Calculated properties

Q: What does PBE give for TiSi2O6 (C2, monoclinic) (remark: doubtful: it includes the strain energy of another functional's geometry)?
A: The formation energy per atom is -2.77 eV per atom.

Task: estimate the SevenNet-l3i5 (machine-learned potential) result for YSc2AlN4 (P2/m, monoclinic).
Answer: formation energy per atom -1.54 eV per atom

Task: estimate the PBE+D3 result for Mg2CdZnO4 (Amm2) (remark: doubtful: it includes the strain energy of another functional's geometry).
Answer: formation energy per atom -1.93 eV per atom

Q: What does r²SCAN+rVV10 give for PbGeSe2 (Pmn21, orthorhombic)?
A: The formation energy per atom is -0.40 eV per atom.